Simulation summary

| compound | space group | system | method | surface energy γ [J/m²] |
|---|---|---|---|---|
| V<sub>3</sub>Mo<sub>2</sub> (11-20) | R-3m, #166 | film thickness 6.3 Å | PET-MAD-S 1.6 (machine-learned potential) | 3.0 |